hexagonal ordered Cs₀.₅Rb₀.₅LaO₂ (#187) / HSE06+BSE / BSE refractive index at 589 nm 2.057